Compound & System & Theory & Proportion of Cl 3p character in the vertically ionised molecular orbital [%] & Proportion of Au 5d character in the vertically ionised molecular orbital [%] & rms radius of the orbital vacated by ionization without geometry relaxation [Å] \\
\hline
gaseous AuCl(CNMe) & name: chloro(methyl isocyanide)gold & ωB97M-V//ωB97X-D3(BJ) & 79 & 17 & 1.7 \\